First-principles data

Within r2SCAN, an O atom (bonded to 1 In, 1 Ga and 1 Zn; 1.81 Å from the defect) at interstitial H (charge -1; as a hydroxyl; nearest metals Ga at 2.6 Å, Zn at 2.6 Å, Zn at 2.7 Å, In at 3.0 Å and Ga at 3.2 Å) in a-InGaZnO4 (remark: such values missed their lab check; a learned potential made the glass; it may ionize in a larger cell; metals trap two of the electrons, and in HSE06 such forms are almost never as stable as charge +1; includes a lasting rearrangement of the glass) is found to have a ¹⁷O QCC (C_Q) of 4.05 MHz and a quadrupolar asymmetry parameter ηQ of 0.62.